Computed values

compound; space group; case; method; remark; result
Fd-3m TiW(100) [bcc (100)] on P3221 SiO2(01-11); -; -; r2SCAN+rVV10; this method failed a lab check: work of separation; ideal work of separation (W_sep) 2.01 J/m2
orthorhombic BaCoOS; Cmcm; XPS Co 2p signal, reference: CoTe2, in space group 164; r2SCAN meta-GGA; -; "binding energy E_B (E_VBM = 0) 778.70 eV; core-level ΔE_b 0.64 eV; final-state contribution to the core-level shift 0.31 eV"
BaLaCuSe3; Cmcm; -; r2SCAN+SOC; -; ratio of electrical conductivity to relaxation time at 600 K without doping 6.6e-06 ×10¹⁸ per Ω m s
Cu₂SnS₃(010) [Cc] on top of PbS(110) [Fm3̄m]; -; -; r2SCAN+rVV10 with HSE06 band edges; this method missed its lab check; conduction band discontinuity ΔE_c (positive if higher in Cu₂SnS₃) -0.30 eV
GaN(0001̄) contacted by TaN; -; -; r2SCAN meta-GGA; -; areal energy density of the interface -0.20 J/m2
trigonal AgRhIO₆; P3̄1c; -; r2SCAN meta-GGA; -; "Curie temperature 97 K; stiffness constant D in the magnon dispersion E = Dq² 164 meV Å²; micromagnetic exchange stiffness 0.55 pJ/m"
trigonal W₃MoTe₆Se₂; P3m1; hole-type charge carriers; HSE06+SOC; -; S (600 K, doping 1e+18 cm⁻³) 9 uV/K
trigonal CsZnCrCl₆; P312; -; r2SCAN+SOC; -; "orbital magnetic moment of chromium with spins along [1 0 −0.01] -0.017 μ_B; Cr orbital moment for magnetization along [120] -0.017 μ_B"
theta-alumina; -; Hf at the Al position next to an O monovacancy; HSE06 hybrid DFT; -; "(+/0) defect level above the top of the valence band 4.51 eV; (+/0) defect level below the bottom of the conduction band 2.06 eV; (0/-) defect level above the top of the valence band 5.66 eV; (0/-) defect level below the bottom of the conduction band 0.92 eV"
tetragonal AgIn₃As₂S₂; P4̄m2; -; HSE06+SOC; -; "ratio of electrical conductivity to relaxation time at 600 K without doping 0.0052 ×10¹⁸ per Ω m s; ratio of electrical conductivity to relaxation time at 900 K without doping 0.089 ×10¹⁸ per Ω m s"
orthorhombic Si₂(CN₂)N₂; Aea2; Ta at an interstitial site; r2SCAN with HSE06 band edges; further charges may be stable; (4+/3+) defect level above the top of the valence band 0.05 eV
tetragonal MgGa₂SnAs₄; I4̄2m; Ga-on-Sn antisite; HSE06 hybrid DFT; -; "(0/-) defect level above the top of the valence band 0.03 eV; (0/-) defect level below the bottom of the conduction band 1.14 eV"
KBiW2O8; C2/c; -; r2SCAN meta-GGA; -; e⁻ polaron eff. mass 5.3 m_e
tetragonal La₂IrZnC; P4/mmm; 193Ir Mössbauer spectrum; r2SCAN meta-GGA; -; "quadrupole splitting (QS) at the Ir site -10.77 mm/s; electric field gradient (EFG) V_zz at iridium nuclei -69.8 ×10²¹ V/m²; η_Q(Ir) 0.00"
CeCu2Zn3; P6/mmm; -; r2SCAN meta-GGA; -; "absolute value of the nuclear quadrupole coupling constant of zinc 9.87 MHz; highest zero-field quadrupole resonance frequency of the Zn nuclei 2.91 MHz"
Ba2SrF8; C2/m; -; r2SCAN shifted to the HSE06 gap; -; Abbe no. 9.9